Computed values

Crystal & Symmetry & Case & Method & Calculated band gap [eV] \\
\hline
cubic Hg$_{4}$Po$_{3}$Te & Pm$\bar{3}$m & - & HSE06 & 0.00 \\
ScSeCl & Pmmn & sheet, 3 layers & GW (G0W0 from r2SCAN) & 3.10 \\
tetragonal CaCu$_{4}$P$_{2}$ & P4$_{2}$/mnm & (001)-oriented surface, 3.7 Å thick & SOGGA & 0.37 \\
rhombohedral Pd$_{3}$AuSb$_{8}$ & R$\bar{3}$ & (0001)-oriented surface, 7.5 Å thick & r2SCAN+SOC & 0.00 \\